Simulation summary

Al3CuP2S2 [P-4m2, no. 115] by r²SCAN -> C13 68.62 GPa, C33 122.8 GPa, C44 55.35 GPa, VRH Poisson's ratio 0.290, longitudinal acoustic velocity (polycrystalline average) 7.133 km s⁻¹, transverse wave speed c_T in a polycrystalline solid 3.878 km s⁻¹
Rh2MnTa [P4/mmm, no. 123] by GGA-PBEsol -> C13 198.5 GPa, C33 305.3 GPa, C44 118.9 GPa, maximum local spin moment 3.486 μB, VRH Poisson's ratio 0.336, longitudinal acoustic velocity (polycrystalline average) 5.126 km s⁻¹
Al2MnTa [P4/mmm, no. 123] by HSE (remark: doubtful: it relaxed to a cell whose proportions differ from the given one's by over 8%) -> C13 58.95 GPa, C33 171.6 GPa, C44 103.5 GPa, maximum local spin moment 3.795 μB, VRH Poisson's ratio 0.228, longitudinal acoustic velocity (polycrystalline average) 5.204 km s⁻¹
TiCaN2O8 [P-3, no. 147] by GGA-PBEsol -> C13 48.69 GPa, C33 108.7 GPa, C44 39.95 GPa, VRH Poisson's ratio 0.249, longitudinal acoustic velocity (polycrystalline average) 6.330 km s⁻¹, transverse wave speed c_T in a polycrystalline solid 3.662 km s⁻¹
In2SrO4 [I4/mmm, no. 139] by rev-vdW-DF2 -> C13 79.26 GPa, C33 290.9 GPa, C44 34.48 GPa, VRH Poisson's ratio 0.310, longitudinal acoustic velocity (polycrystalline average) 5.387 km s⁻¹, transverse wave speed c_T in a polycrystalline solid 2.825 km s⁻¹
InCs2H4F [P4/mmm, no. 123] by GGA-PBEsol -> C13 10.64 GPa, C33 69.93 GPa, C44 9.39 GPa, median energy of optical transitions 7.129 eV, VRH Poisson's ratio 0.259, longitudinal acoustic velocity (polycrystalline average) 2.852 km s⁻¹
Cs2K2HgSb2 [R-3m] by DFT-LDA -> C13 10.59 GPa, C33 45.00 GPa, C44 2.16 GPa, VRH Poisson's ratio 0.362, longitudinal acoustic velocity (polycrystalline average) 2.339 km s⁻¹, transverse wave speed c_T in a polycrystalline solid 1.087 km s⁻¹
Ga2CuV [P4/mmm, no. 123] by optB88-vdW -> C13 97.65 GPa, C33 215.6 GPa, C44 73.50 GPa, VRH Poisson's ratio 0.278, longitudinal acoustic velocity (polycrystalline average) 5.462 km s⁻¹, transverse wave speed c_T in a polycrystalline solid 3.031 km s⁻¹
Ga4C2SSe [I-4], on the lattice of Al4C2SSe by r²SCAN -> C13 101.2 GPa, C33 185.7 GPa, C44 97.53 GPa, VRH Poisson's ratio 0.269, longitudinal acoustic velocity (polycrystalline average) 6.399 km s⁻¹, transverse wave speed c_T in a polycrystalline solid 3.595 km s⁻¹
MgSc2SiSe6 [R-3] by r²SCAN -> C13 33.86 GPa, C33 112.4 GPa, C44 26.82 GPa, VRH Poisson's ratio 0.277, longitudinal acoustic velocity (polycrystalline average) 4.493 km s⁻¹, transverse wave speed c_T in a polycrystalline solid 2.494 km s⁻¹
ZnTe [R-3m, no. 166] by DFT-LDA -> C13 13.96 GPa, C33 41.20 GPa, C44 11.33 GPa, VRH Poisson's ratio 0.271; vs experiment: ZnTe (F-43m): Poisson's ratio 0.3
BeIn2SiN4 [I-42m] by r²SCAN -> C13 137.2 GPa, C33 278.9 GPa, C44 114.1 GPa, VRH Poisson's ratio 0.282, longitudinal acoustic velocity (polycrystalline average) 7.141 km s⁻¹, transverse wave speed c_T in a polycrystalline solid 3.933 km s⁻¹
RuSi2 [P4/mmm] by DFT-LDA -> C13 114.2 GPa, C33 443.4 GPa, C44 79.45 GPa, VRH Poisson's ratio 0.274, longitudinal acoustic velocity (polycrystalline average) 7.369 km s⁻¹, transverse wave speed c_T in a polycrystalline solid 4.113 km s⁻¹
Pd2AsTe [P-6m2, no. 187] by HSE -> C13 95.04 GPa, C33 172.6 GPa, C44 17.94 GPa, VRH Poisson's ratio 0.427, longitudinal acoustic velocity (polycrystalline average) 4.058 km s⁻¹, transverse wave speed c_T in a polycrystalline solid 1.451 km s⁻¹
S [I4/mmm] by r2SCAN+D3(BJ) -> C13 2.41 GPa, C33 44.78 GPa, C44 8.15 GPa, VRH Poisson's ratio 0.295; vs experiment: S (amorphous, glassy): Poisson's ratio 0.379 (273 K)
PtIr [I41/amd, no. 141] by GGA-PBEsol -> C13 251.9 GPa, C33 509.8 GPa, C44 176.4 GPa, VRH Poisson's ratio 0.301, longitudinal acoustic velocity (polycrystalline average) 4.955 km s⁻¹, transverse wave speed c_T in a polycrystalline solid 2.643 km s⁻¹